{"compound": "a-InGaZnO (In:Ga:Zn = 1:1:2)", "system": "Zn atom (bonded to 4 O; 3.46 Å from the defect) at an O vacancy holding one H (charge +1; as H on metal; the missing O was bonded to 1 In, 1 Ga and 2 Zn; nearest metals Ga at 1.8 Å, Zn at 2.2 Å, In at 2.5 Å, Zn at 2.9 Å and Ga at 3.2 Å)", "method": "HSE06 on r2SCAN geometries", "remark": "such values missed their lab check; a learned potential made the glass; the sign means little, as η is near 1", "nuclear quadrupole coupling constant C_Q of ⁶⁷Zn [MHz]": 17.5}
{"compound": "amorphous Ga-Zn oxide (Ga:Zn = 1:1)", "system": "Zn atom (bonded to 4 O; 3.61 Å from the defect) at interstitial H (charge +1; as a hydroxyl; nearest metals Zn at 2.4 Å, Zn at 2.5 Å, Zn at 2.5 Å, Ga at 3.0 Å and Zn at 3.0 Å)", "method": "r²SCAN", "remark": "such values missed their lab check; a learned potential made the glass", "nuclear quadrupole coupling constant C_Q of ⁶⁷Zn [MHz]": 23.2, "asymmetry parameter of the nuclear quadrupole interaction": 0.87}
{"compound": "Ga-Zn-O in the amorphous phase (Ga:Zn at. ratio 1:2)", "system": "Zn atom (bonded to 4 O; 3.97 Å from the defect) at an O vacancy holding two H (charge +2; as one H on metal and a hydroxyl; the missing O was bonded to 4 Zn; nearest metals Zn at 1.8 Å, Zn at 1.9 Å, Zn at 2.1 Å, Zn at 2.4 Å and Zn at 3.4 Å)", "method": "r²SCAN", "remark": "such values missed their lab check; a learned potential made the glass", "nuclear quadrupole coupling constant C_Q of ⁶⁷Zn [MHz]": 35.1, "asymmetry parameter of the nuclear quadrupole interaction": 0.30}
{"compound": "a-InGaZnO (In:Ga:Zn = 5:1:3)", "system": "Zn atom (bonded to 5 O at 1.97 to 2.27 Å), melt-quench model no. 6, without defects", "method": "r²SCAN", "remark": "such values missed their lab check; a learned potential made the glass; the sign means little, as η is near 1", "nuclear quadrupole coupling constant C_Q of ⁶⁷Zn [MHz]": 18.2, "asymmetry parameter of the nuclear quadrupole interaction": 0.94}
{"compound": "Ga-Zn-O in the amorphous phase (Ga:Zn at. ratio 2:1)", "system": "Zn atom (bonded to 4 O; 3.13 Å from the defect) at an O vacancy holding two H (charge +2; as one H on metal and a hydroxyl; the missing O was bonded to 2 Ga and 1 Zn; nearest metals Ga at 1.8 Å, Ga at 1.9 Å, Zn at 3.2 Å, Ga at 3.4 Å and Ga at 3.5 Å)", "method": "r²SCAN", "remark": "such values missed their lab check; a learned potential made the glass", "nuclear quadrupole coupling constant C_Q of ⁶⁷Zn [MHz]": -13.5, "asymmetry parameter of the nuclear quadrupole interaction": 0.77}
{"compound": "In-Zn-O in the amorphous phase (In:Zn at. ratio 1:5)", "system": "Zn atom (bonded to 4 O; 3.82 Å from the defect) at an O vacancy (charge 0; the missing O was bonded to 4 Zn; nearest metals Zn at 1.7 Å, Zn at 1.8 Å, Zn at 1.9 Å, Zn at 2.1 Å and Zn at 3.2 Å)", "method": "r²SCAN", "remark": "such values missed their lab check; a learned potential made the glass; it may ionize in a larger cell", "nuclear quadrupole coupling constant C_Q of ⁶⁷Zn [MHz]": 25.3, "asymmetry parameter of the nuclear quadrupole interaction": 0.61}
{"compound": "underdense amorphous InGaZnO₄ of density 5.24 g/cm³", "system": "Zn atom (with a share of the trapped electrons; neighbours O at 1.92 and 2.05 Å; H at 1.81 Å; nearest metal In at 2.54 Å; 1.25 Å from the defect) at an O vacancy with one H 2.5 Å away (charge -1; as H on metal; the missing O was bonded to 1 In and 2 Zn; the metals nearest to the vacant site are Zn at 1.2 Å, In at 1.9 Å, Zn at 2.8 Å, Ga at 3.1 Å and Ga at 3.4 Å)", "method": "r²SCAN", "remark": "such values missed their lab check; a learned potential made the glass; metals trap two of the electrons, and in HSE06 such forms are almost never as stable as charge +1", "nuclear quadrupole coupling constant C_Q of ⁶⁷Zn [MHz]": -17.3, "asymmetry parameter of the nuclear quadrupole interaction": 0.82}
{"compound": "a-InGaZnO (In:Ga:Zn = 1:3:6)", "system": "Zn atom (bonded to 3 O; to 4 O without the defect; 2.57 Å from the defect) at an O vacancy (charge 0; the missing O was bonded to 1 Ga and 3 Zn; nearest metals Zn at 1.4 Å, Ga at 1.6 Å, Zn at 2.4 Å, Zn at 2.6 Å and Zn at 3.3 Å)", "method": "r²SCAN", "remark": "such values missed their lab check; a learned potential made the glass; includes a lasting rearrangement of the glass", "nuclear quadrupole coupling constant C_Q of ⁶⁷Zn [MHz]": 36.9, "asymmetry parameter of the nuclear quadrupole interaction": 0.78}